First-principles data

crystal, space group, case, theory, remark, highest-frequency Γ mode without LO–TO splitting [cm^-1], experimental value
L12 TiIr3, Pm-3m, -, vdW-DF2, without LO-TO splitting, 164, -
β-beryllia, -, (110) in-plane biaxial strain of +4.5%, AM05, without LO-TO splitting, 908, "unstrained BeO (bromellite, P63mc): highest zone-centre phonon 1097 cm⁻¹ (Raman)"
tetragonal AlHf2Ti, P4/mmm, -, PBEsol, without LO-TO splitting, 278, -
rhombohedral In2Ga3P3As2, R3m, -, PBEsol, without LO-TO splitting, 361, -
tetragonal CoPd3, P4/mmm, (001) in-plane biaxial strain of +1%, SOGGA, without LO-TO splitting, 255, -
cubic TiNiCuAl, F-43m, under 8 GPa pressure, EAM (force field), without LO-TO splitting, 290, -
orthorhombic Ba4ZnCd, Cmmm, (001) in-plane biaxial strain of -4.5%, r2SCAN, without LO-TO splitting, 112, -
tetragonal Cr2Sn, I4/mmm, -, LDA, without LO-TO splitting, 341, -